r2SCAN on HSE06 geometries gives a substitutional Ca impurity at the Hf site adjacent to a substitutional C impurity at the O site (Ca_Hf–C_O) in monoclinic HfO2 (space group #14) (charge -1, spin 1/2, on the O site with 3 Hf at a mean 2.08 Å, about C1 symmetry, nucleus: Hf with 7 O at 2.04 to 2.23 Å, 3.11 Å from the atom with the most spin) (remark: the isotropic part lacks core polarization) a ¹⁷⁷Hf Fermi contact hyperfine interaction of 25.1 MHz and a dipolar ¹⁷⁷Hf hyperfine coupling constant T (A∥ = a_iso + 2T) of 1.62 MHz.
HSE06 hybrid DFT gives a substitutional La impurity at the Zr site adjacent to a substitutional Al impurity at the Zr site (La_Zr–Al_Zr) in HfZrO4 (space group #7) (polar orthorhombic phase, Hf and Zr in alternate (001) planes, charge -1, spin 1/2, about C1 symmetry, nucleus: Hf with 7 O at 2.05 to 2.30 Å, 2.14 Å from the atom with the most spin) (remark: this charge is never the stable one; the isotropic part lacks core polarization) a ¹⁷⁷Hf Fermi contact hyperfine interaction of 6.60 MHz and a dipolar ¹⁷⁷Hf hyperfine coupling constant T (A∥ = a_iso + 2T) of 3.11 MHz.